La3Bi2Te in Immm by r²SCAN → D(E) averaged from about 0.4 eV below to about 0.4 eV above E_F 0.403 states/eV per atom
Y5Rh2Ag in Fmmm, No. 69, Mg-on-Ag substitution (MgAg), site fraction 1/4 by r²SCAN → D(E) averaged from about 0.4 eV below to about 0.4 eV above E_F 0.861 states/eV per atom
Cu5Ge in R32, neutral N interstitial, 24-atom cell by SG4 → D(E) averaged from about 0.4 eV below to about 0.4 eV above E_F 0.290 states/eV per atom
PtCu3 in Pm-3m, Pd substituting for Pt, 1 in 8 by HSE12s → D(E) averaged from about 0.4 eV below to about 0.4 eV above E_F 0.233 states/eV per atom
Ba2Mg3Al in R-3m, No. 166, Sn-on-Al substitution (SnAl), site fraction 1/4 by PBEsol → D(E) averaged from about 0.4 eV below to about 0.4 eV above E_F 0.781 states/eV per atom
La3Au2Ag3 in P-62m, No. 189, (10-10) slab, 6.4 Å thick layer by r2SCAN+SOC (remark: doubtful) → D(E) averaged from about 0.2 eV below to about 0.2 eV above E_F 0.704 states/eV per atom
CrP in I41md, (100) surface, 10.5 Å film by LDA → net spin moment 0.35 Bohr magnetons per atom
Pd2Pt7AuAg in Cm, No. 8 by LDA → D(E) averaged from about 0.4 eV below to about 0.4 eV above E_F 1.322 states/eV per atom